DFT results

Within LAK on r2SCAN geometries, an In atom (bonded to 5 O at 2.03 to 2.25 Å) in amorphous indium gallium zinc oxide with an atomic ratio of In:Ga:Zn = 4:2:3 (quenched, defect-free, sample ID 6) (remark: such values missed their lab check, which had only other elements; a learned potential made the glass) is found to have a ¹¹⁵In NQCC (C_Q) of -216 MHz.
Within r2SCAN + one-dimensional multiphonon theory with HSE06 coupling, a carbon divacancy in 4H-silicon carbide (both on k sites of C, spin moment 1 μB in charge state -1 and 0 μB in charge state -2) (remark: such values missed their lab check badly, and real capture can be far faster) is found to have an electron capture cross section by direct multiphonon emission at 300 K for the defect in charge state -1 of 2.8e-17 cm².